DFT results

r2SCAN meta-GGA run on Ti₃WRu₂ in P4/mmm, no. 123 finished: D(E) averaged from about 0.2 eV below to about 0.2 eV above E_F = 0.548 states/eV per atom
HSE06 hybrid DFT run on Mg2V2O7 in C2/m, P substituting for O (4-fold site), 1 in 21 finished: length of lattice vector a = 6.459 Å, unit-cell parameter b = 8.755 Å, unit-cell parameter c = 5.026 Å, average distance from the dopant site to its nearest neighbor = 2.194 Å, change in average atomic volume = 4.766 %
PET-OMat-S (machine-learned potential) run on Y3LuAs2SbBi in Pm finished: formation energy from the elements = -1.2 eV atom⁻¹
r²SCAN+D3(BJ) run on As2OS2 in P1, sheet, 2 layers finished: hole effective mass m_h* harmonically averaged over directions = 1.857 m_e